First-principles data

Formula  Symmetry  experiment  Theory  Result
LiBeAs  P4/nmm  density = 3.41 g/cm³ (ZrSiS type, single crystal)  r2SCAN meta-GGA  ρ 3.49 g/cm³; formation energy ΔEcp relative to the most competing phases -113 meV atom⁻¹; cohesive energy 3.33 eV per atom
Mn4IrGa  Amm2  -  r2SCAN meta-GGA  magnetic moment 0.00 μ_B/atom
KZn2Po2  I4/mmm  -  r2SCAN meta-GGA  volume per atom 29.6 Å³/atom
MgTi3O4  P-31m  -  r2SCAN+U  magnetic moment 0.00 μ_B/atom
Ga3Al2N5  Cmc21  -  r2SCAN meta-GGA  formation energy ΔEcp relative to the most competing phases 3 meV atom⁻¹
Pd5Te3  P2  -  r2SCAN+rVV10  volume per atom 20.4 Å³/atom
LuZrCo2  Fm-3m  -  r2SCAN meta-GGA  ρ 9.37 g/cm³; formation energy ΔEcp relative to the most competing phases 24 meV atom⁻¹; cohesive energy 5.11 eV per atom; electronic DOS g(EF) 0.41 per eV per atom
Sr3NiZn2Sb4  Cm  -  r2SCAN meta-GGA  volume per atom 27.3 Å³/atom